DFT results

| Formula | Symmetry | Theory | DOS at the Fermi level [per eV per atom] |
|---|---|---|---|
| HfTi2InN | P4/mmm | r2SCAN | 0.49 |
| Sc5TaRu6 | Cmmm | r2SCAN | 0.57 |
| ordered Ti2In0.5Al0.5C | P-6m2 | r2SCAN | 0.30 |
| BaSrAuGe3 | Fmmm | r2SCAN | 0.17 |